α-cristobalite SiO2(101) with 4.9 single silanols per nm², band of the bend of CH bonded to two C and Ir (mixed with the Si-O stretch of OH bonded to Si; the 3rd highest in wavenumber of 5 such; one mode per cell) at the reacting site after the step O-H* + Ir(MeCp)(chd) → O-Ir(chd)* + MeCpH (chd = 1,3-cyclohexadiene), 1.6 nm² cell by rev-vdW-DF2 (remark: not checked against measurements; the product may have lower forms) -> infrared band strength per cell for out-of-plane polarisation 16 km/mol